First-principles data

We ran r2SCAN on Ti3Ta6Mo2W [Immm] and found that its average distance d_avg from W to the 8 nearest atoms is 2.765 Å.